Calculated properties

r²SCAN run on CoRh2Se6, slab cut parallel to the (100) plane, about 9 Å thick (on the ordered crystal's own axes) finished: workfunction = 5.03 eV
SevenNet-0 (machine-learned potential) run on IrHf6Sb2 [P31m, No. 157], In-on-Sb substitution, 1 in 6 finished: substitution energy E_sub = 0.98 eV
BEEF-vdW run on HfZrIr4Zn2 [P4/mmm], neutral Zr vacancy, 32-atom cell finished: density of states within about 0.4 eV of the Fermi energy = 0.331 states/eV per atom
HSE06 run on CaBa2F6(010) surface [Immm, No. 71], 5.9 Å film finished: surface energy γ = 0.55 J/m^2
r²SCAN run on InCo4Se8 [F-43m, No. 216] finished: density of states within about 0.4 eV of the Fermi energy = 0.538 states/eV per atom
PBEsol run on AlB2-type ZrB2(10-11) surface, 12.9 Å film finished: surface energy γ = 3.18 J/m^2
HSE06 run on Al4Co4Ni4Cu3Ag [Immm] finished: net magnetic moment μ = 0.43 μ_B/atom
r²SCAN+SOC run on SnTiBa2O6 [Fm-3m, No. 225] finished: cell volume per atom = 13.4 Å^3/atom
r²SCAN run on YSi3 [I4/mmm, No. 139] finished: density of states within about 0.4 eV of the Fermi energy = 0.349 states/eV per atom
HSE03 run on V2TiC2(11-20) surface [R-3m, No. 166], 5.9 Å film finished: workfunction = 3.49 eV
PBEsol run on Ta3W4Cr [P4/mmm], (110) surface, 8.9 Å film finished: surface energy γ = 3.15 J/m^2
PET-OMAD-S (machine-learned potential) run on GaPt4Si [P4/mmm, No. 123], Zn-on-Ga substitution, 1 in 4 finished: substitution energy E_sub = 0.71 eV
r²SCAN run on Co6CuAu11In12 [P31m] finished: density of states within about 0.4 eV of the Fermi energy = 0.427 states/eV per atom, DOS spin polarization near EF = -39.29 %, largest local spin magnetic moment μ_spin = 1.827 μB
TM run on L12 TiPt3 [Pm-3m], Y substituting for Pt, 1 in 24 (remark: doubtful: it includes the strain energy of another functional's geometry) finished: substitution energy E_sub = 1.50 eV
r²SCAN run on CeFe2P2 [I4/mmm], Y substituting for Ce, 1 in 5 finished: density of states within about 0.4 eV of the Fermi energy = 0.929 states/eV per atom
r²SCAN+D3(BJ)-ATM+SOC run on Zn4ScCa [F-43m, No. 216], Hg-on-Zn substitution, 1 in 16 finished: density of states within about 0.4 eV of the Fermi energy = 0.480 states/eV per atom